methyl-functionalized amorphous SiO$_{2}$ (model of SiOCH) with 2.8 Si-CH$_{3}$/nm² and 1.4 OH/nm², reaction [C2H3O2]* + RuCpEt(CO)2 → [C2H3O2]Ru(C5H5)Et(CO)* + CO (RuCpEt(CO)2 = dicarbonyl(cyclopentadienyl)(ethyl)ruthenium) at a full inhibitor layer of acetic acid (bound by AcOH + OH* → C2H3O2* + H2O; 0.7 per nm²), surface cell area 1.45 nm², p = 10 Pa by transition-state theory on r²SCAN+rVV10 (remark: not checked against measurements; an unconfirmed saddle; one patch of a glass that a learned potential made; the slab may have a lower form; with estimated vibrations) → log10(A / s⁻¹) for the reaction from the adsorbed state at 250 °C 12.4, log10 of the forward rate constant from the adsorbed state (s⁻¹) at 250 °C -11.7
clean W(110), reaction HfCp(NMe2)3 → Hf(C5H5)(NMe2)2* + NMe2* (HfCp(NMe2)3 = (cyclopentadienyl)tris(dimethylamido)hafnium) at a full inhibitor layer of iodoethane (bound by EtI → C2H4* + I* + ½ H2; 2.7 per nm²), surface cell area 1.48 nm², p = 10 Pa by transition-state theory on r²SCAN+rVV10 (remark: not checked against measurements; the inhibitors move aside, over an unknown barrier; with estimated vibrations) → log10(A / s⁻¹) for the reaction from the adsorbed state at 250 °C 8.2, log10 of the forward rate constant from the adsorbed state (s⁻¹) at 250 °C -12.3
clean Ru(0001), reaction Hf(NEtMe)4 → Hf(NEtMe)3* + NEtMe* (Hf(NEtMe)4 = tetrakis(ethylmethylamido)hafnium), surface cell area 1.01 nm², p = 10 Pa by transition-state theory on r²SCAN+rVV10 (remark: this method missed its lab check on sticking probabilities; crowded by its periodic images; with estimated vibrations) → log10(A / s⁻¹) for the reaction from the adsorbed state at 250 °C 13.1, log10 of the forward rate constant from the adsorbed state (s⁻¹) at 250 °C 6.2